Computed values

PBEsol predicts that a freestanding sheet of HfSnSSe₃ (under an in-plane biaxial strain of -1.5%) has an electron work function of 5.69 eV. PBEsol predicts that a freestanding sheet of vanadyl molybdate (+2% in-plane uniaxial strain perpendicular to the shortest lattice vector, other dimensions fixed) has an electron work function of 5.42 eV. LDA predicts that a sheet of GeIn2S2Te2 (remark: doubtful) has an electron work function of 5.04 eV. LDA predicts that a sheet of HfNbS4 (-1% biaxial strain in its plane) has an electron work function of 5.59 eV. PBE gives a sheet of Sn2Pt2S4Te3Se (+4.5% uniaxial strain along a shortest lattice vector) (remark: doubtful) an electron work function of 4.72 eV. PBE gives a sheet of NbS2 an electron work function of 6.07 eV. PBE gives a sheet of Ge3SSe5 (remark: doubtful) an electron work function of 5.67 eV. r2SCAN gives a sheet of Hf3TaS3Se5 (+1% biaxial strain in its plane) an electron work function of 5.05 eV. PBE gives a freestanding sheet of CrNbS₄ (in the unit cell of CrNbSe₄) an electron work function of 5.91 eV. HSE06 predicts that a sheet of ZrTiTe4 (-1.2% biaxial strain in its plane) has an electron work function of 4.92 eV. PBEsol gives a freestanding sheet of Ge₂SSe₃ an electron work function of 5.73 eV. PBE predicts that a freestanding sheet of germanium diselenide (under an in-plane biaxial strain of +0.8%) has an electron work function of 5.70 eV. PBEsol predicts that a freestanding sheet of cupric oxide (+1.2% in-plane uniaxial strain perpendicular to the shortest lattice vector) has an electron work function of 5.04 eV. r2SCAN gives a freestanding sheet of WVS₂Te₂ (in the unit cell of WMoS₂Te₂) (remark: doubtful) an electron work function of 4.58 eV. PBE predicts that a sheet of HfTiS2Se2 has an electron work function of 5.49 eV. PBEsol predicts that a freestanding sheet of HfVSe₂Te₂ (remark: doubtful) has an electron work function of 4.82 eV. LDA predicts that a freestanding sheet of ZrSnTe₄ has an electron work function of 5.39 eV. RPBE predicts that a sheet of TaPbPCl (remark: doubtful) has an electron work function of 3.76 eV. PBEsol gives a sheet of ScInNb2S4Se4 (remark: doubtful) an electron work function of 5.57 eV. PBEsol gives a freestanding sheet of zirconium diselenide (in the unit cell of TiSe₂) (remark: doubtful) an electron work function of 5.31 eV. RPBE predicts that a sheet of HfTaS2Se2 has an electron work function of 4.87 eV. PBEsol gives a sheet of InSbTe3 (on the lattice of BiSbTe3) an electron work function of 5.18 eV. PBEsol gives a sheet of TiSSe (remark: doubtful) an electron work function of 5.50 eV. revPBE predicts that a freestanding sheet of WMoTe₄ (under an in-plane biaxial strain of +1%) has an electron work function of 4.32 eV.